When In3ZnMg6Ca4 (P1, triclinic) is calculated with DFT-r2SCAN, the In–neighbour distance averaged over the 10 closest atoms is 3.177 Å.